Calculated properties

formula	space group	case	theory	remark	result
Pd/1T-SnS₂ monolayer with one upper-face S monovacancy (one Pd atom, no substrate)	-	where it lands from below	r2SCAN+rVV10	-	Bader charge of Pd 0.10 e; Hirshfeld moment of Pd 0.00 μB; net spin moment 0 μB; shortest Pd-S distance 2.29 Å; shortest Pd-Sn distance 2.58 Å
Si₂H₆ adsorbed on silicon-terminated CoSi₂(111) after deposition of 16.1 at./nm² of silicon	-	1.12 nm² cell	rev-vdW-DF2	-	Si-H bond length within the adsorbate 1.50 Å; Si-Si bond length within the adsorbate 2.36 Å
NiSi	Pnma, orthorhombic	Sᵢ migration, at rest S takes a site of Ni and pushes that atom out, in the fastest direction, along [010], under 1 bar each of H2S and H2, as if the solution stayed dilute and no compound formed	RPBE + harmonic transition-state theory on rescaled r2SCAN geometries and vibrations	not checked against measurements; the small cell strains the saddle, raising its energy; the barrier within one plane is at rougher settings; one saddle of the network is mostly a move of host atoms, with an assumed prefactor; an unconverged hop may be higher; a lower path may have been missed	log10 of the permeability in atoms/(m s) (100 °C) -46.4; log10 of the permeability in atoms/(m s) (400 °C) -17.2; log10 of the permeability in atoms/(m s) (800 °C) -3.5
rutile GeO₂	-	germanium–oxygen divacancy (VGe–VO), in its lowest form at each charge	hybrid DFT (HSE06)	not checked against measurements	lowest principal value of the elastic dipole (positive if it expands the crystal) (charge -2, Fermi level at the valence band top) 2.5 eV; middle principal value of the elastic dipole (positive if it expands the crystal) (charge -2, Fermi level at the valence band top) 7.8 eV; highest principal value of the elastic dipole (positive if it expands the crystal) (charge -2, Fermi level at the valence band top) 17.5 eV
amorphous InGaZnO4	-	O atom (neighbours Ga at 1.91 Å (which has 4 O), Ga at 2.01 Å (4 O), Zn at 2.07 Å (5 O), In at 2.16 Å (5 O); 2.56 Å from the defect) at an O vacancy holding one H (charge +1; as H on metal; the missing O was bonded to 3 In and 1 Ga; nearest metals Ga at 1.9 Å, In at 2.2 Å, In at 2.4 Å, In at 2.6 Å and Ga at 3.6 Å)	HSE06 ΔSCF on r2SCAN geometries	not checked against measurements; a learned potential made the glass; without the cell's charged background, about 0.2 eV higher per unit of positive charge	core-level O 1s binding-energy shift (relative to its element's mean in the defect-free film) 0.88 eV
wurtzite AlN	P63mc	interstitial H next to interstitial H, charge -1, spin 1/2, about C3v symmetry, nucleus: N with 4 Al at 1.88 to 1.90 Å, 2.36 Å from the atom with the most spin, mean of 3 alike	r2SCAN on HSE06 geometries	this charge is never the stable one	quadrupole coupling eQVzz/h of ¹⁴N 0.12 MHz; net spin on the atom (in its Voronoi cell) 0.046 electrons
gaseous SiCpH	-	name: (cyclopentadienyl)hydridosilicon	B2GP-PLYP-D3(BJ)//ωB97X-D3(BJ)	not checked against measurements	vertical ionization energy 8.28 eV; adiabatic ionization energy 7.44 eV; vertical electron affinity 0.07 eV; adiabatic electron affinity (the anion is rearranged) 0.49 eV; anion vertical detachment energy (the anion is rearranged) 1.10 eV
aqueous cleavage of the Si-O bond of SiF2-O in the ring SiF2O(SiH2O)3 (a cluster model of SiO2) by water (helped by H3PO4)	-	3 further explicit waters, etchant at 1 mol/L, associative path	LC-ωPBE-D3(BJ)/SMD//B3LYP-D4	this method missed its lab check	Gibbs energy of the reactant complex relative to the separated reactants (25 °C) 19.5 kJ/mol; Gibbs energy of the first transition state relative to the separated reactants (Si-O forms, 25 °C) 46.0 kJ/mol; Gibbs energy of the first intermediate relative to the separated reactants (adduct, 25 °C) 27.4 kJ/mol; Gibbs energy of the second transition state relative to the separated reactants (2 H transfers, 25 °C) 38.9 kJ/mol; Gibbs energy of the second intermediate relative to the separated reactants (adduct, 25 °C) 29.6 kJ/mol; Gibbs energy of the third transition state relative to the separated reactants (Si-O breaks and 2 H transfers, 25 °C) 47.8 kJ/mol
dimerized Si(100) (2×1) with a monolayer of Cl, one on each dimer atom	-	surface Si atom (bonded to Cl and 2 Si, and to C of the adsorbate; 1.8 Å below the adsorbate-free surface's top heavy atom) beside reacted benzaldehyde (inserted into a surface Si-Si bond), coverage 0.85 per nm²	r2SCAN ΔSCF on r2SCAN+rVV10 geometries	its lab check passed, but had no case like this; other products may be lower	core-level Si 2p3/2 binding energy (from the vacuum level of the adsorbate-free surface, calibrated to one measured line) 105.78 eV; core-level Si 2p3/2 binding-energy shift (relative to the substrate's own line) 0.85 eV; initial-state part of the Si 2p3/2 shift (relative to the substrate's own line) 0.48 eV; final-state (screening) part of the Si 2p3/2 shift (relative to the substrate's own line) 0.37 eV
CuCl(110)	-	ligand transfer Cl* + CF3COOH → CF3COO* + HCl, which hands CF3COO to a top Cu atom (originally bonded to 3 Cl), 1.60 nm² cell	rev-vdW-DF2//r2SCAN+rVV10	not checked against measurements; the whole slab distorted, so it may not be the real surface	adsorption energy before reaction (negative if bound) -0.52 eV; reaction energy (from the separated reactants to the separated products, in the surface's lowest form found) 0.57 eV
the gas-phase dissociative electron attachment e⁻ + SiF(NH3) → SiF⁻ + NH3	-	-	B2GP-PLYP-D3(BJ)//ωB97X-D3(BJ)	not checked against measurements	thermochemical threshold energy at 0 K -0.02 eV
interstitial hydrogen in amorphous indium gallium zinc oxide (In:Ga:Zn = 1:4:1)	-	Fermi level at the conduction band minimum, against ½H2	hybrid DFT (HSE06)	a learned potential made the glass; not checked against measurements	standard deviation over sites of the formation energy (charge +1) 0.27 eV; standard deviation over sites of the formation energy (charge -1, counting only the hydride at -1) 0.41 eV
monoclinic HfO₂	P2₁/c, monoclinic	rhodium at an interstitial site (Rhᵢ), net spin 0 μB at charge +1 and 1 μB at charge 0	HISS + one-dimensional multiphonon theory with HSE06 coupling	one charge is never the lowest (negative U); a lower electronic state was found; other routes probably dominate; such values missed their lab check badly, and real capture can be far faster	direct multiphonon capture cross-section at 300 K (electron capture at charge +1) 3.5e-17 cm²
polar orthorhombic ZrO₂ whose cation sites are 12.5% Y and 6.25% Ce, with 3.12% of the O sites vacant to compensate	-	stress-free, one quasi-random Zr26Y4Ce2O62 cell	hybrid DFT (HSE06)	not checked against measurements; the polar phase is strongly distorted	lattice constant a 5.263 Å; lattice constant b 5.141 Å; lattice constant c 5.140 Å
HBr* + O* → OH* + Br* on Mo(111)	-	-	r2SCAN+rVV10//rev-vdW-DF2	the same calculation in rev-vdW-DF2 missed its lab check; the top lies below the separated reactants or products	activation barrier from the separately adsorbed reactants -0.01 eV
rs-GaN with 12.5% Si and 4.17% charge-compensating vacancies on the cation sites	-	stress-free, one quasi-random Ga40Si6N48 cell	r2SCAN+rVV10	this method missed its lab check	energy relative to the wurtzite phase 791.1 meV per formula unit
interstitial vanadium inside the layer in free-standing monolayer 2H-WS2	-	-	dielectric-dependent range-separated hybrid r2SCAN	the same atoms are lower as another defect; such values missed their lab check	transition level above valence band (+1/0) 0.66 eV; transition level below conduction band (+1/0) 2.27 eV; transition level relative to the vacuum level (+1/0) -5.77 eV; transition level above valence band (0/-1) 1.63 eV; transition level below conduction band (0/-1) 1.30 eV; transition level relative to the vacuum level (0/-1) -4.80 eV
the gas-phase reaction MoOF4 + SiH(OSiH3)3 → MoH(OSi(OSiH3)3)F4	-	second reactant: a molecular model of a hydride; surface modeled: silica	transition-state theory with Eckart tunneling on r2SCAN-D4//ωB97X-D3(BJ)	not checked against measurements	log10 of the rate constant in cm³ molecule⁻¹ s⁻¹ (100 °C, high-pressure limit) -30.2; log10 of the rate constant in cm³ molecule⁻¹ s⁻¹ (200 °C, high-pressure limit) -27.0; log10 of the rate constant in cm³ molecule⁻¹ s⁻¹ (300 °C, high-pressure limit) -25.0; log10 of the rate constant in cm³ molecule⁻¹ s⁻¹ (400 °C, high-pressure limit) -23.5
8-layer WSe₂ slab with the stacking sequence AbA BcB CaC AbA BcB CaC AbA BcB	-	sites lettered from the bottom, anions in capitals	rev-vdW-DF2	not checked against measurements	valence band maximum relative to the vacuum above -5.168 eV; conduction band minimum relative to the vacuum above -4.311 eV
bare (111) face of copper	-	reaction SiPh(OMe)3 → SiPh(OMe)2* + OMe* (SiPh(OMe)3 = trimethoxy(phenyl)silane), 1.48 nm² cell	r2SCAN+rVV10	-	Si-O distance at the transition state (a bond that the reaction breaks) 2.32 Å; lower bound on the transition state's imaginary frequency 109 cm-1
α-cristobalite SiO2(101) with 4.9 single silanols per nm²	-	Zr atom (in Cl2H2NZr; bonded to N and 2 Cl, and to 2 O of the surface) of the adsorbed product of the step O-ZrCl3* + NH3 → O-ZrCl2(NH2)* + HCl (earlier: ZrCl4 binds at O-H and loses Cl as HCl), coverage 0.61 per nm²	HSE06 ΔSCF on r2SCAN+rVV10 geometries	its lab check passed, but had no case like this; its calibration, in a metal, may not carry over; the product may have lower forms; less sure for a transition metal in a compound	core-level Zr 3d5/2 binding energy (from the vacuum level of the adsorbate-free surface, calibrated to one measured line) 188.22 eV
gaseous LaBr2(NH2)⁻	-	doublet, anion of: amidodibromolanthanum	ωB97X-D3(BJ)	-	zero-point energy 0.657 eV; lowest harmonic wavenumber 39 cm-1; highest harmonic wavenumber 3618 cm-1
aqueous reaction H3PO4 + Al(OH)2(OAlF(OH)(H2O))(H2O) → P(O)(OH)2(OAlF(OH)(H2O)) + Al(OH)3(H2O)	-	undissociated molecules at 1 mol/L in pure water, no explicit solvent	ωB97M-V/SMD//B3LYP-D4	checked against only a few measurements	Gibbs energy of reaction at 25 °C 0.1 kJ/mol; electronic energy of reaction 3.6 kJ/mol
unpassivated β-Si₃N₄ (101̄0) surface	-	etch step *NH + HBr(g) → Br (on 1 Si) + *NH-H (HBr splitting its H-Br bond; once the site has reacted with 1 HBr), 1.32 nm² cell	rev-vdW-DF2//r2SCAN+rVV10	not checked against measurements; a barrierless path may exist	activation barrier (from the adsorbed state) 0.00 eV; transition-state energy (relative to the separated reactants) -0.47 eV
amorphous indium gallium zinc oxide with an atomic ratio of In:Ga:Zn = 1:1:2	-	O atom (neighbours Ga at 1.85 Å (which has 4 O), Zn at 1.98 Å (3 O), Zn at 2.01 Å (4 O), Zn at 2.29 Å (4 O); 2.66 Å from the defect) at an O vacancy holding one H (charge -1; as H on metal; the missing O was bonded to 1 In and 2 Zn; nearest metals Zn at 1.6 Å, Zn at 1.9 Å, In at 2.0 Å, Zn at 3.0 Å and Zn at 3.1 Å)	r2SCAN ΔSCF	not checked against measurements; a learned potential made the glass; it may ionize in a larger cell; metals trap two of the electrons, and in HSE06 such forms are almost never as stable as charge +1; without the cell's charged background, about 0.2 eV higher per unit of positive charge	core-level O 1s binding-energy shift (relative to its element's mean in the defect-free film) -0.09 eV
one W atom on free-standing monolayer h-BN with a four-atom hole (one N and its three neighbours) whose 6 rim atoms are replaced by O	-	-	rev-vdW-DF2 on r2SCAN+rVV10 geometries	not checked against measurements; assumes that the spin changes freely	barrier to pass through the sheet from where it lands 1.08 eV
CHNH₂/β-Mo₂N(001) (mixed Mo/N termination)	-	-	rev-vdW-DF2	this method missed its lab check	formation energy (against CH4(g), NH3(g) and H2(g)) 0.49 eV
the reaction N2H4* → NH2NH* + H* on Rh(111)	-	-	rev-vdW-DF2	-	N-H distance in the transition state (breaking bond) 1.57 Å; magnitude of the transition state's imaginary frequency (rigid slab) 815 cm-1; net Bader charge on the adsorbate in the transition state 0.00 e; zero-point correction to the forward barrier -0.22 eV
the gas-phase reaction ZnH(NH2) → ZnH + NH2	-	-	ωB97M(2)//PBE0-D3(BJ)	not checked against measurements	bond dissociation enthalpy at 298 K 364.3 kJ/mol
the gas-phase reaction RhCp(chd) → Rh(chd) + Cp	-	chd: 1,3-cyclohexadiene	PBE0-D3(BJ)	-	shortest Rh-C distance to the leaving ligand in the reactant 2.205 Å; longest Rh-C distance to the leaving ligand in the reactant 2.275 Å; total Wiberg-Mayer bond order to the leaving ligand 1.14; Bader charge on the leaving ligand in the reactant -0.26 e; electronic dissociation energy to unrelaxed fragments 489 kJ/mol
inward diffusion of H at the Pt(111) surface	-	the most weakly bound atom of an adsorbed layer of 14.8 H atoms/nm² (7 per cell), with the others left on the surface, from its most stable site up to 2.15 Å deep to that 2.15 to 4.3 Å deep, no tunneling	RPBE + harmonic transition-state theory on rescaled rev-vdW-DF2 geometries and vibrations	not checked against measurements	log10 of the rate constant in s⁻¹ (200 °C) 10.5; log10 of the rate constant in s⁻¹ (300 °C) 10.9; log10 of the rate constant in s⁻¹ (400 °C) 11.2
amorphous In-Ga-Zn oxide (In:Ga:Zn = 4:1:1)	-	In atom (bonded to 6 O at 2.06 to 2.33 Å) (the lower in coupling of 2 such), defect-free, quenched sample 4	r2SCAN with semicore states	such values missed their lab check, which had only other elements; a learned potential made the glass	quadrupole coupling C_Q of ¹¹⁵In -256 MHz